Calculated properties

triclinic Li4O5W (space group P-1), holes by HSE06+SOC => maximum S²σ/τ at 300 K 20 ×10¹⁰ W/(m K² s), maximum S²σ/τ at 600 K 23 ×10¹⁰ W/(m K² s), maximum S²σ/τ at 900 K 24 ×10¹⁰ W/(m K² s)